Simulation summary

[r2SCAN] intermetallic NiCuGa4 (I4/mcm): unsigned quadrupole coupling constant (QCC) of Cu = 24.4 MHz, max. NQR freq. (Cu) = 12.2 MHz, Ga-site V_zz = -4.73 ×10²¹ V/m², electric field gradient asymmetry η at the gallium nucleus = 0.97, unsigned quadrupole coupling constant (QCC) of Ga = 19.6 MHz, max. NQR freq. (Ga) = 11.2 MHz